Formula	Symmetry	System	Functional	Remark	Electron effective mass [electron masses]
tellurium(IV) oxide	C2/c	+3% shear strain between [100] and [010]	r²SCAN+D3(BJ)	-	0.49
ZrCdSi2O7	C2	-4.5% uniaxial strain along [100]	DFT-r2SCAN	-	0.57
Sr2TeI2	R-3m	-	r²SCAN+rVV10	-	0.62
CsSiH	P21/m	-	LMBJ	-	0.39
InAg3P2O8	C2/m	-	AK13	-	0.50
CdAuKS2	P2/c	+1% uniaxial strain along [100]	GLLB-SC	-	0.51
Au3PTe2S2	Pc	-	DFT-r2SCAN	-	0.57
GaAlSb2O8	Cm	-	DFT-PBEsol	-	0.29
ZnCaAs	C2/m	-	HISS	-	0.40
La2Cs2TeSe3	P3m1	+1% biaxial strain in the (11-20) plane	DFT-PBEsol	doubtful	0.56
Al3In2As3Sb2	Imm2	+1% biaxial strain in the (001) plane	DFT-r2SCAN	-	0.08
ZrMgLiNaSe4	P2/m	-0.5% uniaxial strain along [100]	AK13	doubtful	0.67
ScSeF	C2/m	-	DFT-PBEsol	-	0.89
urea (CH4N2O)	P-421m	at 1 GPa	MGGAC	-	0.75
CdPb3S4	Amm2	-	rev-vdW-DF2	-	0.17
silver tetrathioarsenate	Pmn21	-	MS-B86bl	-	0.16